Computed values

transition-state theory on HSE06-D3(BJ)//r²SCAN+rVV10 run on chlorinated m-HfO2(-111) (2.3 terminal Cl/nm², 6.9 bridging Cl/nm²), tricarbonyl(2,3-dimethylbutadiene)ruthenium adsorbed, lateral cell area: 1.31 nm² (remark: not checked against measurements; includes the strain of a crowded layer) finished: common logarithm of k_des in s⁻¹ for the molecularly adsorbed species leaving intact at 150 °C = 10.6, common logarithm of k_des in s⁻¹ for the molecularly adsorbed species leaving intact at 250 °C = 12.1, common logarithm of k_des in s⁻¹ for the molecularly adsorbed species leaving intact at 350 °C = 13.0
transition-state theory on r²SCAN+rVV10 run on clean Mo(110), reaction MoF6 → MoF5* + F* at a full inhibitor layer of butylphosphonic acid (bound by BuPO3H2 → PC4H10O3* + ½ H2; 5.9 per nm²), in-plane cell area 1.54 nm², pressure of the gas 10 Pa (remark: not checked against measurements; a structure isn't fully relaxed; each molecule is taken to wait as the bound ion; from a constrained structure, not a true saddle; its electronic state is in doubt; the adsorbed precursor is ionized, so this holds only at about one per cell; the final products' energy is unknown; the inhibitors move aside, over an unknown barrier; with estimated vibrations) finished: log10 of the site-normalised net rate (s⁻¹) at 250 °C, parallel reactions not considered = -40.7, log10 of the site-normalised net rate (s⁻¹) at 400 °C, parallel reactions not considered = -29.9, log10 of the site-normalised net rate (s⁻¹) at 550 °C, parallel reactions not considered = -24.2
transition-state theory on optB88-vdW//r²SCAN+rVV10 run on OH-terminated amorphous SiO2 (4.1 OH nm⁻²), reaction O-H* + Ir(MeCp)(chd) → O-Ir(chd)* + MeCpH (Ir(MeCp)(chd) = (1,3-cyclohexadiene)(methylcyclopentadienyl)iridium), in-plane cell area 1.45 nm², pressure of the gas 10 Pa (remark: r2SCAN+rVV10 missed its lab check on sticking probabilities; a lower path may exist; one patch of a glass that a learned potential made; the slab has a lower form) finished: Arrhenius activation energy for reaction from the adsorbed state (250 °C) = 1.52 eV, log10 of the rate constant from the adsorbed state in s⁻¹ at 250 °C = -1.5, log10 of the rate constant of the reverse reaction in s⁻¹ at 250 °C = 3.4, log10 of the reactive sticking probability at 250 °C = -8.2
optB88-vdW//r²SCAN+rVV10 run on clean W(110), tetrakis(dimethylamido)molybdenum adsorbed on a full inhibitor layer of aniline (bound by aniline → C6H6N* + ½ H2; 2.7 per nm²), lateral cell area: 1.48 nm² (remark: not checked against measurements) finished: molecular adsorption energy, E(surface + molecule) − E(surface) − E(molecule) = -0.99 eV
transition-state theory on optB88-vdW//r²SCAN+rVV10 run on TiN(111) surface with 1 ML of F at the lattice positions of the next N layer, reaction Ru(dmbd)(CO)3 → Ru(dmbd)(CO)2* + CO (Ru(dmbd)(CO)3 = tricarbonyl(2,3-dimethylbutadiene)ruthenium), in-plane cell area 0.93 nm², pressure of the gas 10 Pa (remark: r2SCAN+rVV10 missed its lab check on sticking probabilities; a higher saddle may lie on the way; an upper limit; the final products' energy is unknown; the product isn't quite the equation's) finished: log10 of the site-normalised net rate (s⁻¹) at 150 °C, parallel reactions not considered = -11.8, log10 of the site-normalised net rate (s⁻¹) at 250 °C, parallel reactions not considered = -9.6, log10 of the site-normalised net rate (s⁻¹) at 350 °C, parallel reactions not considered = -8.1, log10 of the site-normalised net rate (s⁻¹) at 450 °C, parallel reactions not considered = -6.9
transition-state theory on rev-vdW-DF2//r²SCAN+rVV10 run on w-CoO(0001) with a bridging OH density of 5.7 × 10¹⁴ cm⁻² (Co native oxide model), reaction Ru(PhEt)(Et-chd) → Ru(PhEt)* + Et-chd (Ru(PhEt)(Et-chd) = (1-ethyl-1,4-cyclohexadiene)(ethylbenzene)ruthenium), in-plane cell area 1.40 nm², pressure of the gas 10 Pa (remark: this method missed its lab check on sticking probabilities; a lower path may exist; crowded by its periodic images; this method nearly closes the oxide's gap) finished: Arrhenius activation energy for reaction from the adsorbed state (250 °C) = 1.16 eV, log10 of the rate constant from the adsorbed state in s⁻¹ at 250 °C = 2.5
r²SCAN+rVV10 run on bare Cu(111), reaction [C4H10O3P]* + HfI4 → I* + [C4H10O3P]HfI3* at a full inhibitor layer of butylphosphonic acid (bound by BuPO3H2 → PC4H10O3* + ½ H2; 5.4 per nm²), less one molecule per cell,, 1.48 nm² cell (remark: not checked against measurements; a lower path may exist; the reference layer relaxed to a lower form; the top may be a constrained point on the way into the layer) finished: E_TS − E(separated reactants) = 1.58 eV
r²SCAN+rVV10 run on hydroxylated wurtzite ZnO(0001), with 5.6 bridging OH per nm², Mo(CO)6 adsorbed, 1.08 nm² cell (remark: the polar slab has an unscreened field) finished: supercell dipole moment change due to adsorption, positive when the positive end points to the vacuum = -0.14 e Å, zero-point correction to the adsorption energy, ΔE_ZPE = 0.01 eV, harmonic-limit adsorption entropy at 250 °C, 1 bar = -171 J/(mol K)
RPBE//r²SCAN+rVV10 run on clean Ru(0001), bis(ethylcyclopentadienyl)manganese adsorbed, lateral cell area: 1.01 nm² (remark: not checked against measurements; crowded by its periodic images; the adsorbed molecule has a nearly broken bond; the gas's spin state is unsure) finished: molecular adsorption energy, E(surface + molecule) − E(surface) − E(molecule) = -0.85 eV
optB88-vdW//r²SCAN+rVV10 run on amorphous MoO3 with 4.1 OH per nm² (a model of molybdenum's native oxide), carrying the product of O-H* + Ru(EtCp)(NC4H4) → O-Ru(EtCp)* + pyrrole, reaction Ru(EtCp)* + H2 → RuH* + EtCpH, 1.46 nm² cell (remark: not checked against measurements; its electronic state is in doubt; one patch of a glass that a learned potential made; the precursor's own reaction is doubtful) finished: ΔE_r for non-interacting reactants going to non-interacting products = 2.58 eV
transition-state theory on rev-vdW-DF2//r²SCAN+rVV10 run on clean Co(0001), reaction C2H5O* + H2O → EtOH + OH* at a full inhibitor layer of ethanol (bound by EtOH → C2H5O* + ½ H2; 5.4 per nm²), in-plane cell area 1.47 nm², pressure of the gas 10 Pa (remark: r2SCAN+rVV10 missed its lab check on layers' densities and losses; includes a rearrangement of the surface; the loss may only thin the layer; the top comes before the co-reactant splits) finished: log10 of the site-normalised net rate (s⁻¹) at 150 °C, parallel reactions not considered = -2.8, log10 of the site-normalised net rate (s⁻¹) at 250 °C, parallel reactions not considered = -2.2, log10 of the site-normalised net rate (s⁻¹) at 350 °C, parallel reactions not considered = -1.7, log10 of the site-normalised net rate (s⁻¹) at 450 °C, parallel reactions not considered = -1.4